Computed values

When a surface Co atom (bonded to 9 Co, and to Mg of the adsorbate; level with the adsorbate-free surface's top heavy atom; one of 3 alike) beside reacted MgCp2 (split into C5H5Mg (on Co) and C5H5 (on Co)) on clean Co(0001) (coverage 1.19 × 10¹⁴ cm⁻²) is calculated with RPBE ΔSCF on r²SCAN+rVV10 geometries (remark: its lab check passed, but had no case like this; its calibration, in a metal, may not carry over; other products may be lower; about the mean of a spin-split line), the Co 2p3/2 core-level binding energy relative to E$_{F}$ (calibrated against one experimental peak) is 778.18 eV.